Calculated properties

Task: estimate the r2SCAN result for orthorhombic BReTa(301) (Pmma).
Answer: workfunction 4.44 eV

Task: estimate the r2SCAN result for tetragonal Au4Pt(105) (I4/mmm).
Answer: workfunction 5.33 eV

Task: estimate the r2SCAN result for the (211) surface of ErZr3Ru4 (Im-3m).
Answer: workfunction 3.67 eV

Task: estimate the r2SCAN result for the (10-12) surface of Ti4SiC3 (P63/mmc).
Answer: workfunction 3.54 eV

Q: What does r2SCAN give for trigonal Al2Hf3Mo(10-13) (P-3m1)?
A: The workfunction is 3.76 eV.

Q: What does r2SCAN give for monoclinic C3Fe2U2(001) (C2/m)?
A: The workfunction is 3.45 eV.

Task: estimate the r2SCAN+rVV10 result for the (110) surface of Ca2AlGeO6 (Fm-3m).
Answer: workfunction 7.04 eV

Task: estimate the r2SCAN result for orthorhombic Ge2La5Pb2(001) (Cmce).
Answer: workfunction 2.59 eV

Task: estimate the r2SCAN result for hexagonal Hg4NaPd3Tl(10-10) (P6/mmm).
Answer: workfunction 3.05 eV

Task: estimate the r2SCAN result for tetragonal GeTeZr(001) (P4/nmm).
Answer: workfunction 4.77 eV

Task: estimate the r2SCAN result for the (11-22) surface of Sc5Ge3 (P63/mcm).
Answer: workfunction 3.52 eV

Q: What does r2SCAN give for tetragonal AuCd2Hg(211) (I4/mmm)?
A: The workfunction is 4.22 eV.

Task: estimate the PBEsol result for orthorhombic BeNiSi(210) (Pnma) (treated as non-magnetic).
Answer: workfunction 4.78 eV

Q: What does r2SCAN+rVV10 give for trigonal Ca2S9Sc6(2-1-12) (P-31m)?
A: The workfunction is 2.98 eV.

Task: estimate the r2SCAN result for cubic AsIr2(210) (Fm-3m).
Answer: workfunction 5.20 eV

Q: What does r2SCAN give for rhombohedral N2ScTi(10-14) (R-3m)?
A: The workfunction is 2.44 eV.